compound	space group	functional	volume [Å^3/atom]
copper molybdenum telluride (Cu3MoTe4)	P-43m	r2SCAN+rVV10	25.3
intermetallic Ca3Au4In	R-3m	r2SCAN	22.5
Cs3Pb2I4Cl3	Imm2	r2SCAN+rVV10	44.9
intermetallic Y6Cu2Zn	Immm	r2SCAN	25.7
Cr2IrTe6	C2/m	r2SCAN+rVV10	25.6
Ba2IrN2	I4/mmm	r2SCAN	22.6
sodium barium fluoride (NaBa4F10)	C2/m	r2SCAN	18.5
lanthanum yttrium magnesium carbide (La2YMgC)	P4/mmm	r2SCAN	28.3